A phosphorus-for-nitrogen substitution (next to 1 Ge, 1 Hf and 2 Si) in HfGe$_3$Si$_2$N$_8$ (space group C2/m) (1 in 16) was studied in LDA, where its computed largest spacing between adjacent energy levels near the Fermi level equals 0.422 eV and its computed gap between the highest occupied and lowest unoccupied levels equals 0.422 eV.